PBE run on Ti4W2CN in P-3m1 finished: E_form = -0.60 eV/atom
MACE-MPA-0 (machine-learned potential) run on AgAl3 in C2/m, started as C2/m finished: E_form = 0.00 eV/atom
r2SCAN run on monoclinic Li2ScYS4 in C2/m, No. 12 finished: E_form = -2.09 eV/atom
MACE-MPA-0 (machine-learned potential) run on hexagonal LiLa2ZnIn2 in P-6m2, No. 187 finished: E_form = -0.41 eV/atom
PBEsol run on tetragonal Ba2ZrHfO6 in P4/mmm, No. 123 (remark: doubtful: it includes the strain energy of another functional's geometry) finished: E_form = -3.44 eV/atom
r2SCAN run on B19 TiPt in Pmma, No. 51 (remark: doubtful: it includes the strain energy of another functional's geometry) finished: E_form = -1.00 eV/atom
PBEsol run on GeSi4C5 in R3m finished: E_form = -0.13 eV/atom
PBE+D3 run on tetragonal BaSnO2S in P4/mmm, No. 123 finished: E_form = -1.59 eV/atom